## Si3N4 (P31c), α-Si3N4-type structure, in tension along [0001], other stresses relaxed
HSE06 on r2SCAN geometries results
remark: on a coarse k-mesh that may miss the band edges
band gap (at r2SCAN's highest stress): 3.21 eV

## GaN (F-43m), in tension along [111], other stresses relaxed
r2SCAN meta-GGA results
remark: on a coarse k-mesh that may miss the band edges
band gap (at r2SCAN's highest stress): 0.85 eV

## silicon (Si) (Fd-3m), (100) cleavage through a layer of substitutional Sb on Si sites, 1.69 Sb atoms/nm² (1 per 4 primitive in-plane cells), charge-neutral supercell, cleavage plane between atomic layers 1.36 Å apart, Sb in the crystal prior to cleavage
r2SCAN meta-GGA results
remark: on a k-mesh that may miss the band edges
theoretical band gap (with any defect levels): 0.00 eV

## beryllium selenide (BeSe) (F-43m), under [110] uniaxial tensile stress
r2SCAN meta-GGA results
remark: on a k-mesh that may miss the band edges
theoretical band gap (at 0% tensile strain): 3.13 eV
theoretical band gap (at 1% tensile strain): 3.07 eV
theoretical band gap (at 2.5% tensile strain): 2.97 eV
theoretical band gap (at 5% tensile strain): 2.79 eV
theoretical band gap (at 7.5% tensile strain): 2.62 eV
theoretical band gap (at 10% tensile strain): 2.45 eV

## SiC (F-43m), in shear on (001) along [100], other stresses relaxed
r2SCAN meta-GGA results
remark: on a k-mesh that may miss the band edges
theoretical band gap (at 0% shear strain): 1.72 eV
theoretical band gap (at 1.4% shear strain): 1.64 eV
theoretical band gap (at 3.5% shear strain): 1.48 eV
theoretical band gap (at 7% shear strain): 1.11 eV
theoretical band gap (at 10.5% shear strain): 0.67 eV
theoretical band gap (at 14% shear strain): 0.20 eV

## aluminum nitride (AlN) (P63mc), ordered alloy with C substituting for 1 of 8 Al atoms, wurtzite-derived Al7CN8 supercell, neutral, Cm, under [0001] uniaxial tension, remaining stresses fully relaxed
HSE06 on r2SCAN geometries results
remark: the cell distorts with no load, and only one orientation of that was followed; on a coarse k-mesh that may miss the band edges
band gap (from the highest filled to the lowest empty level, so zero if the guest adds carriers, at r2SCAN's highest stress): 1.27 eV